DFT results

r2SCAN+rVV10 predicts that AgAlP2S6 in C2 has a mean onsite force constant of the silver atoms of 28 N/m, a mean onsite force constant of the aluminum atoms of 116 N/m, a mean onsite force constant of the phosphorus atoms of 371 N/m and a mean onsite force constant of the sulfur atoms of 154 N/m.
r2SCAN+rVV10 predicts that niobium oxytrifluoride (NbOF3) in Aem2 has a mean onsite force constant of the niobium atoms of 628 N/m, a mean onsite force constant of the oxygen atoms of 263 N/m and a mean onsite force constant of the fluorine atoms of 151 N/m.
r2SCAN meta-GGA gives Mn2CrVSe6 in R3 a mean onsite force constant of the manganese atoms of 106 N/m, a mean onsite force constant of the chromium atoms of 133 N/m, a mean onsite force constant of the vanadium atoms of 106 N/m and a mean onsite force constant of the selenium atoms of 102 N/m.
r2SCAN meta-GGA gives YAl7N8 in Cm a mean onsite force constant of the yttrium atoms of 385 N/m, a mean onsite force constant of the aluminum atoms of 314 N/m and a mean onsite force constant of the nitrogen atoms of 309 N/m.